First-principles data

Formula; Symmetry; Case; Functional; Remark; Result
HfZrO₄ (hafnium zirconate); Pc; C–C complex (C_O–C_O), polar orthorhombic phase, Hf and Zr in alternate (001) planes, charge -1, spin 1/2, on the O site with 2 Hf and 2 Zr at a mean 2.19 Å and the O site with 2 Hf and 2 Zr at a mean 2.19 Å, about C1 symmetry, nucleus: O with 2 Hf at 2.06 to 2.13 Å and 1 Zr at 2.16 Å, 4.56 Å from the atom with the most spin; hybrid DFT (HSE06); this charge is never the stable one; Np↑ − Np↓ in the atom's PAW sphere 0.005 electrons
hexagonal AlN (aluminium nitride); P6₃mc; (10-10) cleavage with Si replacing N atoms at the fracture plane, wurtzite, 1.62 Si atoms/nm² (1 per 4 primitive surface cells), charge-neutral supercell, cleaved across an interlayer spacing of 1.79 Å, both faces terminated by Al and N; DFT (r2SCAN); -; unrelaxed cleavage energy at full separation 5.168 J m-2